DFT (r2SCAN) gives V2FeAl [I4/mmm, #139] a bare plasma frequency ωpl of 2.63 eV, a vF,rms of 2.41 ×10⁵ m/s, a ρ·λ of 19.1 ×10⁻¹⁶ Ω m², a smallest intraband plasma frequency of 2.01 eV, a maximum plasma frequency of 2.89 eV and a product of bulk resistivity and mean free path (ρ0λ) along the optimal axis of 16.1 ×10⁻¹⁶ Ω m².
DFT (r2SCAN) gives V2CrGa [Ama2] a bare plasma frequency ωpl of 2.35 eV, a vF,rms of 2.01 ×10⁵ m/s, a ρ·λ of 19.8 ×10⁻¹⁶ Ω m², a smallest intraband plasma frequency of 2.23 eV, a maximum plasma frequency of 2.56 eV and a product of bulk resistivity and mean free path (ρ0λ) along the optimal axis of 17.6 ×10⁻¹⁶ Ω m².